First-principles data

At the r²SCAN level, B hopping between interstitial positions in cubic NbC (Fm3̄m) (highest saddle point along the three-dimensional migration path, B with 2 C in its first coordination shell) shows a d_min(B-C) of 1.48 Å, a distance from B to the nearest ideal C lattice site of 1.59 Å and a jump length λ of the boron atom of 1.95 Å.